Ni2TiSn [P63/mmc]; r²SCAN; (ρλ)_max (worst transport axis) 21.8 ×10⁻¹⁶ Ω m²
ScIrAl [Pnma]; r²SCAN; (ρλ)_max (worst transport axis) 23.8 ×10⁻¹⁶ Ω m²
Co2 Cu1 Pt3 [P4/mmm, No. 123]; r²SCAN; (ρλ)_max (worst transport axis) 12.0 ×10⁻¹⁶ Ω m²; transport spin polarization 47 %
Fe1 Ni3 [Pmmn, No. 59]; r²SCAN; (ρλ)_max (worst transport axis) 9.69 ×10⁻¹⁶ Ω m²; transport spin polarization 79 %
Au1 Rh3 Y4 [P4/mmm, No. 123]; r²SCAN; (ρλ)_max (worst transport axis) 12.7 ×10⁻¹⁶ Ω m²
Pd9 Sb1 Ti2 [P4/mmm, No. 123]; r²SCAN; (ρλ)_max (worst transport axis) 49.3 ×10⁻¹⁶ Ω m²
Nb4 Ta5 Ti1 [P4/mmm, No. 123]; r²SCAN; (ρλ)_max (worst transport axis) 13.5 ×10⁻¹⁶ Ω m²
Mo7 V1 [P4/mmm, No. 123]; r²SCAN; (ρλ)_max (worst transport axis) 8.39 ×10⁻¹⁶ Ω m²
Ir3 Ti2 V1 [Pmmm, No. 47]; r²SCAN; (ρλ)_max (worst transport axis) 21.4 ×10⁻¹⁶ Ω m²; transport spin polarization -8 %
HgGeSe [P21/m]; r²SCAN+rVV10; (ρλ)_max (worst transport axis) 92.8 ×10⁻¹⁶ Ω m²
Ge1 Mg4 Sn3 Sr2 [P-4m2, No. 115]; r²SCAN; (ρλ)_max (worst transport axis) 397 ×10⁻¹⁶ Ω m²
Ga2 Ir1 La1 Ni1 [P4/nmm, No. 129]; r²SCAN; (ρλ)_max (worst transport axis) 24.5 ×10⁻¹⁶ Ω m²
GeV4Se8 [I-4m2]; r²SCAN; (ρλ)_max (worst transport axis) 156 ×10⁻¹⁶ Ω m²; transport spin polarization -77 %
Sr2IrZn3Sn4 [P-4m2]; r²SCAN; (ρλ)_max (worst transport axis) 32.9 ×10⁻¹⁶ Ω m²
C1 Ca1 Ge2 Mo2 [P4/mmm, No. 123]; r²SCAN; (ρλ)_max (worst transport axis) 49.8 ×10⁻¹⁶ Ω m²
Cr2Mn2Fe2GeSi [P-4m2]; r²SCAN; (ρλ)_max (worst transport axis) 26.1 ×10⁻¹⁶ Ω m²; transport spin polarization -41 %
Nb3 Pt2 Ru1 [Pmma, No. 51]; r²SCAN; (ρλ)_max (worst transport axis) 22.2 ×10⁻¹⁶ Ω m²
Cu1 Zn2 [Cmcm, No. 63]; r²SCAN; (ρλ)_max (worst transport axis) 8.62 ×10⁻¹⁶ Ω m²
TaMnRuPt [Pmmm]; r²SCAN; (ρλ)_max (worst transport axis) 101 ×10⁻¹⁶ Ω m²
Au2 Sr2 Zn3 [C2/m, No. 12]; r²SCAN; (ρλ)_max (worst transport axis) 21.6 ×10⁻¹⁶ Ω m²
Al3 Sr1 Zn1 [I4mm, No. 107]; r²SCAN; (ρλ)_max (worst transport axis) 55.9 ×10⁻¹⁶ Ω m²
Cu4 Pd1 Pt4 [I4/mmm, No. 139]; r²SCAN; (ρλ)_max (worst transport axis) 10.4 ×10⁻¹⁶ Ω m²
Ge4 Ni15 Ta1 [P4/mmm, No. 123]; r²SCAN; (ρλ)_max (worst transport axis) 104 ×10⁻¹⁶ Ω m²
C1 Mg2 Sc1 Sn1 [P4/mmm, No. 123]; r²SCAN; (ρλ)_max (worst transport axis) 17.9 ×10⁻¹⁶ Ω m²
Ga1 Ir1 Rh1 Ta1 [I-4m2, No. 119]; r²SCAN; (ρλ)_max (worst transport axis) 72.6 ×10⁻¹⁶ Ω m²
Ge1 Se3 Si1 [P-31m, No. 162]; r²SCAN+rVV10; (ρλ)_max (worst transport axis) 39.3 ×10⁻¹⁶ Ω m²
Ag4 In8 Sr1 [I4/mmm, No. 139]; r²SCAN; (ρλ)_max (worst transport axis) 17.4 ×10⁻¹⁶ Ω m²
Ca2MgZn2 [Immm]; r²SCAN; (ρλ)_max (worst transport axis) 21.2 ×10⁻¹⁶ Ω m²
Al9 Sc2 Ta1 [P4/mmm, No. 123]; r²SCAN; (ρλ)_max (worst transport axis) 14.0 ×10⁻¹⁶ Ω m²
Nb1 Zr5 [Cmmm, No. 65]; r²SCAN; (ρλ)_max (worst transport axis) 11.6 ×10⁻¹⁶ Ω m²
Ag1 La4 Mg1 Zn2 [R-3m, No. 166]; r²SCAN; (ρλ)_max (worst transport axis) 20.8 ×10⁻¹⁶ Ω m²
Ga4 Pt4 Y3 [Immm, No. 71]; r²SCAN; (ρλ)_max (worst transport axis) 20.9 ×10⁻¹⁶ Ω m²